monoclinic zirconium dioxide (space group No. 14), nearest-neighbor Cl_O–Nb_Zr pair, defect charge 0, spin quantum number 1, O lattice site coordinated to 3 Zr, ⟨d⟩ = 2.09 Å, point symmetry approx. C1 by PBEsol on HSE06 geometries → N↑ − N↓ summed over all Cl atoms 0.06 electrons, N↑ − N↓ summed over all Nb atoms 1.23 electrons, N↑ − N↓ summed over all O atoms 0.45 electrons, N↑ − N↓ summed over all Zr atoms 0.26 electrons